When the gas-phase dissociative ionization e⁻ + Rh(PMe3) → Rh + PMe3⁺ + 2 e⁻ is calculated with r2SCAN-D4//ωB97X-D3(BJ) (remark: not checked against measurements; a ground state's spin is unsure; an atom's spin-orbit lowering may be too small), the thermochemical threshold at 0 K is 9.79 eV.
When polar orthorhombic (Pca21) Hf0.5Zr0.5O2 with Al on 3.12% of the cation sites, Y on 3.12% of the cation sites and compensating vacancies on 1.56% of the O sites (stress-free, one quasi-random Hf15Zr15AlYO63 cell, single domain, axis 1 the long one and 3 along the polarization as counted from fluorite) is calculated with DFT-LDA (remark: not checked against measurements), the piezoelectric coefficient d33 is -3.0 pm/V, the piezoelectric coefficient d31 is -1.3 pm/V, the piezoelectric coefficient d32 is -2.3 pm/V, the piezoelectric coefficient d15 is -1.2 pm/V, the piezoelectric coefficient d24 is 10.3 pm/V and the piezoelectric strain coefficient d33,f of a laterally clamped film, along c is -4.15 pm/V.
When BaPd2P4 (space group I4/mmm, tetragonal) (structure optimized with r2SCAN) is calculated with r2SCAN + spin-orbit coupling + Boltzmann transport with a constant mean free path (remark: the same calculation in r2SCAN missed its lab check), the weak-field ordinary Hall coefficient at 295 K with the magnetic field along the a axis is 11.9 ×10⁻¹⁰ m³/C, the weak-field ordinary Hall constant at 295 K for a c-axis field (positive if hole-like) is 18.6 ×10⁻¹⁰ m³/C and the direction-averaged ordinary low-field Hall coefficient R_H at 295 K (negative for electrons) is 14.1 ×10⁻¹⁰ m³/C.
We ran r2SCAN + T-matrix on P on a lattice site in germanium (defect charge of +1) (remark: not checked against measurements) and found that its ν_res for phonon scattering is 3.7 THz.
When the gas-phase silylation Ti(N(CH3)2)3Cp + SiH4 → Ti(N(CH3)2)3(SiH3) + CpH is calculated with transition-state theory with Eckart tunneling on ωB97M-V//ωB97X-D3(BJ) (remark: not checked against measurements), the base-10 logarithm of the limiting high-pressure rate constant k_∞ in cm³ molecule⁻¹ s⁻¹ at 100 °C is -48.1, the base-10 logarithm of the limiting high-pressure rate constant k_∞ in cm³ molecule⁻¹ s⁻¹ at 200 °C is -40.8, the base-10 logarithm of the limiting high-pressure rate constant k_∞ in cm³ molecule⁻¹ s⁻¹ at 300 °C is -36.0 and the base-10 logarithm of the limiting high-pressure rate constant k_∞ in cm³ molecule⁻¹ s⁻¹ at 400 °C is -32.6.
We ran LAK on r2SCAN geometries on an O atom (bonded to 1 In, 1 Ga and 2 Zn at 1.90 to 2.61 Å) in amorphous mixed oxide of indium, gallium and zinc in the atomic proportions 2:1:3 (quenched structure 1, no defects) (remark: such values missed their lab check; a learned potential made the glass) and found that its ¹⁷O NMR quadrupolar coupling parameter C_Q is -1.78 MHz.
We ran HSE06 on r2SCAN geometries on an O atom (bonded to 2 In and 2 Zn; 3.94 Å from the defect) at interstitial H (charge +1; as a hydroxyl; nearest metals In at 2.6 Å, In at 2.6 Å, In at 2.7 Å, In at 2.8 Å and Zn at 3.5 Å) in amorphous mixed oxide of indium, gallium and zinc in the atomic proportions 5:1:6 (remark: such values missed their lab check; a learned potential made the glass; includes a lasting rearrangement of the glass) and found that its ¹⁷O NMR quadrupolar coupling parameter C_Q is -1.34 MHz.
We ran PBEsol on r2SCAN geometries on a missing Zr atom in amorphous Cu50Zr50 (mean of the per-site values) (remark: not checked against measurements; a learned potential made the glass; only 1 site gave a value; sites were chosen for an easy hop of the host's atom) and found that its defect formation energy with the Zr chemical potential taken from bulk Zr is 2.31 eV.
We ran ωB97M-V//ωB97X-D3(BJ) on the gas-phase dissociative ionization e⁻ + Rh(EtCp)(CO)2 → Rh(CO)2 + EtCp⁺ + 2 e⁻ (remark: not checked against measurements; a ground state's spin is unsure) and found that its thermochemical threshold at 0 K is 11.66 eV.
We ran transition-state theory on r2SCAN+rVV10 on the reaction Mg(C5H5)2(g) + H* → MgC5H5* + C5H6(g) (exchange with a surface group; the molecule's C atom bonds to the surface group's H atom, and the rest of the molecule stays on the surface) at a surface Ga atom on H-covered GaN(0001) (H on three top atoms in four, 1.05 nm² cell) (remark: not checked against measurements; crowded by its periodic images; other bonds change too; the products lie above the transition state) and found that its log₁₀ of the first-order rate constant for reaction from the adsorbed state, in s⁻¹, at 700 °C is 5.4, its log₁₀ of the first-order rate constant for reaction from the adsorbed state, in s⁻¹, at 900 °C is 6.6 and its log₁₀ of the first-order rate constant for reaction from the adsorbed state, in s⁻¹, at 1100 °C is 7.5.
When the recoil ejection of Si(NH2) from the surface of β-phase Si3N4(0001) functionalized with 6.0 NH2 nm⁻² and 6.0 NH nm⁻² (22.62 eV center-of-mass recoil of Si(NH2) along the outward normal, with its Si atom 2.27 Å below the highest atom and 3 Si-N bonds to the substrate, cell area 1.50 nm², T = 0 K, one trajectory) is calculated with r2SCAN molecular dynamics, the normal component of the Si(NH2) kinetic energy after 5.4 fs is 20.27 eV, the normal component of the Si(NH2) kinetic energy after 10.84 fs is 16.06 eV, the normal component of the Si(NH2) kinetic energy after 17.65 fs is 11.25 eV, the normal component of the Si(NH2) kinetic energy after 25.56 fs is 7.88 eV, the normal component of the Si(NH2) kinetic energy after 35.01 fs is 5.75 eV and the normal component of the Si(NH2) kinetic energy after 45.03 fs is 4.41 eV.
When Sn-alloyed anatase TiO2 with 1 Sn on the Ti sublattice per 8 formula units ((101) film at -2% biaxial strain, space group Cm, the ideal anatase cell's axes) is calculated with PBEsol on r2SCAN+rVV10 geometries (remark: not checked against measurements), the average BEC of O along a is -2.98 e, the mean Born charge of oxygen in the b direction is -3.15 e and the mean Z*_cc(O) is -2.68 e.
We ran DFT-LDA on Mg-Ti co-doped wurtzite AlN with 8.33% Mg and 8.33% Ti on the cation sites ((0001) epitaxial film, -3% biaxial strain, alloy modeled by one Al40Mg4Ti4N48 SQS) (remark: not checked against measurements) and found that its c-axis longitudinal speed of sound under open-circuit conditions is 10.76 km s⁻¹.
When La-substituted Al0.67Sc0.33N in the layered hexagonal phase, kept flat, with La at 8.33% cation-site occupancy (pinned to the wurtzite polymorph's (0001) surface mesh, biaxial in-plane strain of +1%, cation disorder from a single Al28Sc16La4N48 SQS) is calculated with DFT (PBEsol) (remark: not checked against measurements), the a lattice parameter is 3.367 Å and the cell length c is 4.599 Å.
When an In atom (bonded to 5 O; 2.81 Å from the defect) at an O vacancy holding one H (charge -1; as H on metal; the missing O was bonded to 3 In and 1 Zn; nearest metals In at 2.1 Å, Zn at 2.3 Å, In at 2.5 Å, In at 2.8 Å and Ga at 3.0 Å) in am-InGaZnO4 is calculated with HSE06 on r2SCAN geometries (remark: such values missed their lab check, which had only other elements; a learned potential made the glass; it may ionize in a larger cell; metals trap two of the electrons, and in HSE06 such forms are almost never as stable as charge +1; includes a lasting rearrangement of the glass; the sign means little, as η is near 1), the quadrupole coupling constant C_Q of ¹¹⁵In is -173 MHz.
When the band of the Ge-Si stretch of SiH3 bonded to Ge (mixed with the motion of the slab's own bonds; one mode per cell) at the reacting site after the step Si2H6(g) → SiH3* + SiH3* (at neighbouring atoms of two dimers in one row (bare Si and bare Ge)) on otherwise H-covered Si(001)-2×1 (2.4 nm² cell) is calculated with DFT (PBEsol) (remark: the product may have lower forms), the mean bond length ⟨r⟩ of the stretching bonds is 2.375 Å.
We ran HSE06 + Boltzmann transport with a constant mean free path on MoP (space group P-6m2) (r2SCAN structure) (remark: not checked against measurements) and found that its three-axis average of the transverse orbital MR at a field-mean free path product of 100 T nm is 0.18 %, its three-axis average of the transverse orbital MR at a field-mean free path product of 1000 T nm is 7.6 %, its ordinary (orbital) longitudinal magnetoresistance averaged over three axes at a field–mean-free-path product of 100 T nm is 0.050 % and its ordinary (orbital) longitudinal magnetoresistance averaged over three axes at a field–mean-free-path product of 1000 T nm is 3.0 %.
When a C-for-O substitution in monoclinic gallium sesquioxide (charge +1, spin 1/2, on the O site with 3 Ga at a mean 1.87 Å, about Cs symmetry, nucleus: Ga with 5 O at 1.90 to 2.07 Å, 2.99 Å from the atom with the most spin) is calculated with r2SCAN on HSE06 geometries (remark: this charge is never the stable one; the isotropic part lacks core polarization; in a test radical the isotropic part was over 25% off the all-electron value), the Fermi contact term for ⁶⁹Ga is 37.7 MHz and the ⁶⁹Ga anisotropic hyperfine parameter b (A∥ = a + 2b) is 2.12 MHz.
When the dissociation of BOC(CH3)(CHC(CH3)(O))* into acac* and B* on Mo(321) (acac: acetylacetonate) is calculated with harmonic transition-state theory on optB88-vdW//rev-vdW-DF2 (remark: the same calculation in rev-vdW-DF2 missed its lab check on barriers), the log10 k_fwd (s⁻¹) at 200 °C is 6.9, the log10 k_fwd (s⁻¹) at 300 °C is 7.9, the log10 k_fwd (s⁻¹) at 400 °C is 8.7 and the lg(k_rev/s⁻¹) at 300 °C, site-normalised, unit coverages is 6.5.
We ran r2SCAN meta-GGA on an O vacancy plus 2 H near the a-SiO2/a-InGaZnO4 heterointerface, model 2 (a-SiO2 side of interface 1, d = 1.7 Å) (remark: one site in one model; the passivant doesn't stay bonded at the defect; its depth differs with its charge; this method missed its lab check) and found that its bond length O-H (q = +4) is 1.017 Å, its harmonic ν(O-H) at charge state +4 is 2715 cm-1 and its O-D stretch frequency in the harmonic approximation, charge state +4 is 1977 cm-1.
When a B interstitial defect in 4H-carborundum (4H structure, charge state +1, electron-phonon scattering not included, defect density 1e20 cm^-3) is calculated with PBEsol (partly with r2SCAN force constants) + T-matrix and Boltzmann transport (remark: the same calculation in r2SCAN missed its lab check on dopants that give free carriers; the defect's scattering is probably a little low; from a small supercell, whose images affect the defect strongly), the phonon thermal conductivity normal to the c-axis at room temperature is 278 W m⁻¹ K⁻¹ and the lattice contribution to the thermal conductivity in the c direction at room temperature is 247 W m⁻¹ K⁻¹.
When the 2-cation-layer free-standing R3 HfO2(111) slab (5.1 × 5.1 × 5.1 Å cell setting, bare surfaces identified by the as-cleaved polarization direction) is calculated with r2SCAN+rVV10 (remark: not checked against measurements; the film left that phase as it relaxed, and what it became depends on the search), the average bond length of 3-fold coordinated O at the positive polar surface is 2.20 Å, the average Bader charge on O atoms bonded to 3 cations at the positively polarized surface is -1.35 e, the average bond length of 4-fold coordinated O at the positive polar surface is 2.16 Å and the average Bader charge on O atoms bonded to 4 cations at the positively polarized surface is -1.33 e.
When a C atom (in C8H13HfO; bonded to 3 C and Hf) of the adsorbed product of the step O-H* + Hf(MeCp)2Me(OMe) → O-Hf(MeCp)Me(OMe)* + MeCpH on low-cristobalite SiO2 (101) facet terminated by single silanols at 4.9/nm² (0.61 nm⁻² coverage) is calculated with r2SCAN ΔSCF on r2SCAN+rVV10 geometries (remark: its lab check passed, but had no case like this; the product may have lower forms), the C 1s core-electron binding energy (CEBE) from the adsorbate-free substrate's vacuum level on a scale anchored to one measured line is 290.35 eV.
We ran transition-state theory with Eckart tunneling on PBE0-D3(BJ)//ωB97X-D3(BJ) on the reaction of SiH3N(CH3)2 with Si2H6 to form CH3N(CH3)SiH2SiH3 and SiH4 in the gas phase (remark: not checked against measurements) and found that its base-10 logarithm of the limiting high-pressure rate constant k_∞ in cm³ molecule⁻¹ s⁻¹ at 100 °C is -43.6, its base-10 logarithm of the limiting high-pressure rate constant k_∞ in cm³ molecule⁻¹ s⁻¹ at 200 °C is -37.6, its base-10 logarithm of the limiting high-pressure rate constant k_∞ in cm³ molecule⁻¹ s⁻¹ at 300 °C is -33.7 and its base-10 logarithm of the limiting high-pressure rate constant k_∞ in cm³ molecule⁻¹ s⁻¹ at 400 °C is -30.9.